DFT results

[SevenNet-0 (machine-learned potential)] (110)-oriented Ti2Nb3N5 surface (I4/mmm), 8.6 Å film: surface energy σ = 0.90 J/m²
[WC] (110)-oriented ScZrPtPd surface (F-43m), 4.6 Å film (remark: doubtful: it includes the strain energy of another functional's geometry): surface energy σ = 1.50 J/m²
[r2SCAN+SOC] (100)-oriented TiRhSi surface (Pnma), 6.2 Å film (remark: doubtful: it includes the strain energy of another functional's geometry): surface energy σ = 2.44 J/m²
[PET-MAD-S 1.6 (machine-learned potential)] (10-10)-oriented V3Mo3Si2 surface (R32), 3.9 Å film: surface energy σ = 2.81 J/m²
[PET-OMat-S (machine-learned potential)] (100)-oriented CrIr2Rh surface (I4/mmm), 3.8 Å film: surface energy σ = 2.67 J/m²
[SOGGA] (100)-oriented Sr2In3 surface (Fdd2), 11.3 Å film (remark: doubtful: it includes the strain energy of another functional's geometry): surface energy σ = 0.76 J/m²
[DFT-PBEsol] Mg2Pd (I4/mcm), (100) surface, 12.6 Å film: surface energy σ = 1.33 J/m²
[DFT (LDA)] (010)-oriented Rb2Cu2ZrS4 surface (C2/m), 7.6 Å film (remark: doubtful: it includes the strain energy of another functional's geometry): surface energy σ = 0.62 J/m²
[r2SCAN+SOC] (11-20)-oriented TiNbMo2N4 surface (P-6m2), 5.7 Å film: surface energy σ = 2.53 J/m²
[LAK] (110)-oriented Ca2AuBi surface (Fm-3m), 5.3 Å film (remark: doubtful: it includes the strain energy of another functional's geometry): surface energy σ = 0.45 J/m²
[DFT-HSE06] (010)-oriented MoPt2Ge3 surface (Pmc21), 9.3 Å film (remark: doubtful: it includes the strain energy of another functional's geometry): surface energy σ = 2.29 J/m²
[DFT (LDA)] (10-11)-oriented Ir2Ni3 surface (R-3m), 4.5 Å film (remark: doubtful: it includes the strain energy of another functional's geometry): surface energy σ = 3.49 J/m²
[MACE-MPA-0 (machine-learned potential)] (110)-oriented Ti5RuFe4 surface (P4/mmm), 4.2 Å film: surface energy σ = 2.20 J/m²
[PET-MAD-S 1.6 (machine-learned potential)] (100)-oriented Mg6CuZn surface (I4/mmm), 6.6 Å film: surface energy σ = 0.86 J/m²
[MS0] (100)-oriented FeCoPt surface (I4mm), 5.3 Å film (remark: doubtful: it includes the strain energy of another functional's geometry): surface energy σ = 2.04 J/m²
[PET-MAD-S 1.6 (machine-learned potential)] (010)-oriented Ag4CuIn surface (Amm2), 4.4 Å film: surface energy σ = 0.97 J/m²
[r2SCAN+D3(BJ)] (111)-oriented PdIn2 surface (Fm-3m), 7.3 Å film: surface energy σ = 1.04 J/m²
[N12] (100)-oriented ordered Sr0.5Ca0.5Te2 surface (P4/nbm), 13.7 Å film: surface energy σ = 0.35 J/m²
[vdW-DF-cx] (110)-oriented KNa2P surface (Fm-3m), 12.7 Å film (remark: doubtful: it includes the strain energy of another functional's geometry): surface energy σ = 0.52 J/m²
[DFT-r2SCAN] (11-20)-oriented ordered Hf0.5Ti0.5N surface (R-3m), 6.2 Å film: surface energy σ = 3.00 J/m²
[DFT (LDA)] (100)-oriented Ru5Rh surface (C2/m), 14.1 Å film (remark: doubtful: it includes the strain energy of another functional's geometry): surface energy σ = 3.70 J/m²
[DFT-PBEsol] (11-20)-oriented K5AuP2 surface (R-3m), 5.6 Å film: surface energy σ = 0.29 J/m²
[BEEF-vdW] (001)-oriented NiCu2Sn4 surface (C2/m), 15.4 Å film (remark: doubtful: it includes the strain energy of another functional's geometry): surface energy σ = 0.61 J/m²
[DFT-HSE06] (11-20)-oriented ordered Ga1.5Al0.5NP surface (R3m), 7.0 Å film (remark: doubtful: it includes the strain energy of another functional's geometry): surface energy σ = 0.49 J/m²
[WC] SrCa2Au3 (P4/mmm), (101) surface, 10.3 Å film: surface energy σ = 1.14 J/m²
[PET-MAD-S 1.6 (machine-learned potential)] (10-10)-oriented Mg3RuPd2Sn3 surface (P-62m), 19.7 Å film: surface energy σ = 1.18 J/m²
[DFT-PBEsol] (001)-oriented Zr3CoGe2 surface (Pnma), 5.2 Å film: surface energy σ = 1.82 J/m²
[DFT-r2SCAN] (11-20)-oriented Ru2BiO6 surface (P-31m), 5.2 Å film: surface energy σ = 1.07 J/m²
[DFT-r2SCAN] (11-20)-oriented Co2MoSi3 surface (R3m), 5.7 Å film (remark: doubtful: it includes the strain energy of another functional's geometry): surface energy σ = 2.33 J/m²
[DFT-r2SCAN] WMo (Cmme), (010) surface, 6.7 Å film: surface energy σ = 3.33 J/m²
[vdW-DF-cx] (11-20)-oriented ZrNbW2N4 surface (P-6m2), 5.9 Å film (remark: doubtful: it includes the strain energy of another functional's geometry): surface energy σ = 2.50 J/m²
[DFT-HSE06] (110)-oriented Ti3TaRu4 surface (P4/mmm), 10.9 Å film (remark: doubtful: it includes the strain energy of another functional's geometry): surface energy σ = 2.75 J/m²